Calculated properties

Calculations on Bi2Ir2O7(110) [No. 227] with r²SCAN+rVV10 yield a surface energy γ of 1.56 J/m^2.
Calculations on LiAlO2 [I41/amd] with G0W0 with the Bethe-Salpeter equation (from r²SCAN) yield a lowest direct exciton energy (G0W0+BSE) of 9.41 eV and a calculated electron–hole binding energy counted in the optical gap E_opt of 0.56 eV.
With DFT (r2SCAN), we obtain for CaHf3N4 [P63/mmc] a density ρ of 10.71 g cm⁻³, an E_compound − E_competing phases of 25 meV/atom, an energy of cohesion of 6.89 eV atom⁻¹ and a density of states at the Fermi energy of 0.19 per eV per atom.
Calculations on GdMoO4Cl [C2/m] with DFT (r2SCAN) yield a calculated E_gap of 3.07 eV.
Calculations on Rb2KGdI6(021) [No. 5] with r²SCAN+rVV10 yield a surface energy γ of 0.18 J/m^2.
Calculations on Li2VO3 [No. 63] with r²SCAN+U yield a volume per atom of 10.0 Å3/atom.
Calculations on Ru2B3 [No. 194] (temperature: 1600) with PET-MAD, by classical dynamics yield a mean linear thermal expansion coefficient from 300 to 1600 K by molecular dynamics with a universal interatomic potential of 7.9 ppm/°C.
Calculations on CrMnB3 [No. 63] with DFT (r2SCAN) yield a volume per atom of 8.1 Å3/atom.